Simulation summary

gas-phase electron-impact dissociative ionization HCOOH + e⁻ → O2CH⁺ (rearranged) + H + 2e⁻, parent molecule: formic acid by B2GP-PLYP-D3(BJ)//ωB97X-D3(BJ) (remark: this method's mean absolute error is over its lab check's limit) => 0 K thermochemical threshold energy 12.14 eV
dissociation of an isolated GeOI molecule into GeO and I⁻ upon capture of a free electron by PBE0-D3(BJ)//ωB97X-D3(BJ) (remark: not checked against measurements) => 0 K thermochemical threshold energy -2.39 eV
clean tungsten (110) surface, (cyclopentadienyl)tris(dimethylamido)hafnium adsorbed on a full inhibitor layer of acetylacetone (enol) (bound by Hacac → C5H7O2* + ½ H2; 2.7 per nm²), 1.48 nm² supercell by transition-state theory on r2SCAN+rVV10 (remark: not checked against measurements; with estimated vibrations) => Arrhenius E_a for molecular desorption at 250 °C 0.70 eV, log10 A (s⁻¹), molecular desorption, 250 °C 19.1, log10 of the molecular desorption rate constant in s⁻¹ at 150 °C 10.7, log10 of the molecular desorption rate constant in s⁻¹ at 250 °C 12.4
VSi2 (vanadium disilicide) (P6_222), native vanadium interstitial by r²SCAN (remark: this method missed its lab check on diffusion in compounds; a lower path may exist) => E_m in the basal plane 1.37 eV, activation energy for diffusion in the basal plane (formation + migration), stoichiometric crystal at 300 °C 7.08 eV, E_m (⊥ c) from the lowest metastable minimum on the path 1.08 eV